{"formula": "orthorhombic Ba₆Au₅Sn", "sg": "Immm, No. 71", "xc": "DFT-r2SCAN", "Fermi-level density of states [per eV per atom]": 0.75}